Computed values

We ran rev-vdW-DF2 on a 3-atom Co nucleus on low-cristobalite SiO2(101) covered with 4.9 NH2 per nm² (unreacted with the surface) (remark: the same calculation in r2SCAN+rVV10 missed its lab check; may include a change of the surface itself; the surface is metastable, as it has a lower form; the flat form isn't level) and found that its relative energy of the upright or heaped isomer with respect to the flat-lying isomer is 0.11 eV.
When a 5-atom W cluster on graphene (unreacted with the surface) is calculated with DFT (PBEsol) (remark: the same calculation in r2SCAN+rVV10 missed its lab check; the flat form isn't level), the relative energy of the upright or heaped isomer with respect to the flat-lying isomer is -2.61 eV.
When a cluster of 2 Ag atoms on the bare RuAl(110) surface (unreacted with the surface) is calculated with RPBE (remark: the same calculation in r2SCAN+rVV10 missed its lab check), the relative energy of the upright or heaped isomer with respect to the flat-lying isomer is 1.30 eV.
We ran HSE06+D3(BJ)//r2SCAN+rVV10 on Au_2 cluster supported on a MoTe2 monolayer (unreacted with the surface) (remark: the same calculation in r2SCAN+rVV10 missed its lab check) and found that its relative energy of the upright or heaped isomer with respect to the flat-lying isomer is 0.03 eV.
When Re_3 on 2D hexagonal BN (monolayer) (unreacted with the surface) is calculated with r2SCAN+rVV10 (remark: this method missed its lab check; the flat form may be barely stable, or a saddle; the flat form isn't level), the relative energy of the upright or heaped isomer with respect to the flat-lying isomer is -0.49 eV.
We ran r2SCAN+rVV10 on Fe_2/NH-TiN(111) (full NH layer on the next N sites) (unreacted with the surface) (remark: this method missed its lab check; rests on an intact structure that is metastable against reacting with the surface; its magnetic state differs between methods; an idealized termination) and found that its relative energy of the upright or heaped isomer with respect to the flat-lying isomer is 0.95 eV.
When a 5-atom Au nanocluster on a single-layer 1T-SnS2 nanosheet (unreacted with the surface) is calculated with r2SCAN+rVV10 (remark: this method missed its lab check; the flat form isn't level), the relative energy of the upright or heaped isomer with respect to the flat-lying isomer is -0.49 eV.
We ran RPBE on the Re_2 cluster on the bare CoSi2(111) surface, Si-Co-Si trilayer termination (unreacted with the surface) (remark: the same calculation in r2SCAN+rVV10 missed its lab check; rests on an intact structure that is metastable against reacting with the surface) and found that its relative energy of the upright or heaped isomer with respect to the flat-lying isomer is -0.17 eV.
We ran DFT (PBEsol) on Cu_2 cluster on Si(100)-(2×1) with Cl on both dimer atoms, one apiece (unreacted with the surface) (remark: the same calculation in r2SCAN+rVV10 missed its lab check; an atom lies within the surface; rests on an intact structure that is metastable against reacting with the surface) and found that its relative energy of the upright or heaped isomer with respect to the flat-lying isomer is -0.19 eV.
We ran r2SCAN+rVV10 on a 5-atom Zn cluster on bare MgO(100) (unreacted with the surface) (remark: this method missed its lab check; a larger cell may hold a lower, longer shape) and found that its relative energy of the upright or heaped isomer with respect to the flat-lying isomer is -0.14 eV.
We ran RPBE on 6-atom Mg nucleus on a Rh(111) substrate (unreacted with the surface) (remark: the same calculation in r2SCAN+rVV10 missed its lab check; a larger cell may hold a lower, longer shape; the program warned about an electronic state) and found that its relative energy of the upright or heaped isomer with respect to the flat-lying isomer is 1.08 eV.
When a 4-atom Co cluster on the β-Si3N4(10-10) surface terminated by 4.5 NH2 and 4.5 NH per nm² (unreacted with the surface) is calculated with HSE06+D3(BJ)//r2SCAN+rVV10 (remark: the same calculation in r2SCAN+rVV10 missed its lab check; may include a change of the surface itself; an atom lies within the surface; the flat form isn't level), the relative energy of the upright or heaped isomer with respect to the flat-lying isomer is -0.12 eV.
We ran DFT (PBEsol) on Ir_6/α-Al2O3(0001) (fluorinated surface, 15.3 bridging F nm⁻²) (unreacted with the surface) (remark: the same calculation in r2SCAN+rVV10 missed its lab check; the flat form isn't level) and found that its relative energy of the upright or heaped isomer with respect to the flat-lying isomer is -0.57 eV.
We ran r2SCAN+rVV10 on a cluster of 5 Mg atoms on the bare InP(110) surface (unreacted with the surface) (remark: this method missed its lab check; a larger cell may hold a lower, longer shape; the flat form isn't level) and found that its relative energy of the upright or heaped isomer with respect to the flat-lying isomer is 0.86 eV.
We ran rev-vdW-DF2 on Al_5 cluster supported on a MoSe2 monolayer (unreacted with the surface) (remark: the same calculation in r2SCAN+rVV10 missed its lab check) and found that its relative energy of the upright or heaped isomer with respect to the flat-lying isomer is -0.09 eV.
When a 5-atom Co cluster on bare monoclinic ZrO2(-111) (unreacted with the surface) is calculated with rev-vdW-DF2 (remark: the same calculation in r2SCAN+rVV10 missed its lab check; the flat form isn't level), the relative energy of the upright or heaped isomer with respect to the flat-lying isomer is -0.23 eV.
When Bi_4/θ-TaN(0001) with 1 ML NH occupying the next N sites (unreacted with the surface) is calculated with RPBE (remark: the same calculation in r2SCAN+rVV10 missed its lab check; an idealized termination), the relative energy of the upright or heaped isomer with respect to the flat-lying isomer is -1.59 eV.
When a cluster of 5 Re atoms on the bare GaN(10-10) surface (unreacted with the surface) is calculated with r2SCAN+rVV10 (remark: this method missed its lab check; a larger cell may hold a lower, longer shape), the relative energy of the upright or heaped isomer with respect to the flat-lying isomer is 0.45 eV.
When a 4-atom Ta nanocluster on a bare rutile TiO2(110) support (unreacted with the surface) is calculated with HSE06+D3(BJ)//r2SCAN+rVV10 (remark: the same calculation in r2SCAN+rVV10 missed its lab check; rests on an intact structure that is metastable against reacting with the surface; the program warned about an electronic state; depends on the slab's thickness), the relative energy of the upright or heaped isomer with respect to the flat-lying isomer is 2.28 eV.
When 5-atom Ni nucleus on a Pt(111) substrate (unreacted with the surface) is calculated with r2SCAN+rVV10 (remark: this method missed its lab check), the relative energy of the upright or heaped isomer with respect to the flat-lying isomer is 0.98 eV.
We ran rev-vdW-DF2 on W_5 on hydroxylated monoclinic HfO2(-111), terminal OH density 2.3 nm⁻², bridging OH density 2.3 nm⁻² (unreacted with the surface) (remark: the same calculation in r2SCAN+rVV10 missed its lab check; rests on an intact structure that is metastable against reacting with the surface; the flat form isn't level) and found that its relative energy of the upright or heaped isomer with respect to the flat-lying isomer is -2.48 eV.
We ran r2SCAN+rVV10 on a 5-atom Pt cluster on monolayer 1T-PtSe2 (unreacted with the surface) (remark: this method missed its lab check; rests on an intact structure that is metastable against reacting with the surface) and found that its relative energy of the upright or heaped isomer with respect to the flat-lying isomer is -0.78 eV.
When a cluster of 5 Rh atoms on the bare IrO2(110) surface (unreacted with the surface) is calculated with DFT (PBEsol) (remark: the same calculation in r2SCAN+rVV10 missed its lab check; the thin slab distorts), the relative energy of the upright or heaped isomer with respect to the flat-lying isomer is -0.87 eV.
When a supported cluster of 4 indium atoms on bare β-Mo2N(001) (unreacted with the surface) is calculated with r2SCAN+rVV10 (remark: this method missed its lab check; the slab's magnetism may be an artefact), the relative energy of the upright or heaped isomer with respect to the flat-lying isomer is 0.72 eV.